Calculated properties

hybrid DFT (HSE06) gives the F–vacancy complex (F_O–V_O) in alpha-Al2O3 [R-3c, no. 167] (ground-state structure at each charge state q) (remark: not checked against measurements) a lowest principal value of the elastic dipole (positive if it expands the crystal) (charge +1, Fermi level at the valence band top) of -4.6 eV, a middle principal value of the elastic dipole (positive if it expands the crystal) (charge +1, Fermi level at the valence band top) of 0.0 eV and a highest principal value of the elastic dipole (positive if it expands the crystal) (charge +1, Fermi level at the valence band top) of 6.7 eV.
DFT (r2SCAN) gives an O atom (bonded to 2 In and 1 Ga; 3.69 Å from the defect) at an O vacancy holding one H (charge +1; as H on metal; the missing O was bonded to 3 In; nearest metals In at 1.9 Å, In at 2.1 Å, In at 2.1 Å, Zn at 3.2 Å and Zn at 3.4 Å) in amorphous InGaZnO4 of low density (4.75 g/cm³) (remark: such values missed their lab check; a learned potential made the glass) a quadrupole coupling C_Q of ¹⁷O of -4.07 MHz and a field-gradient asymmetry η of 0.58.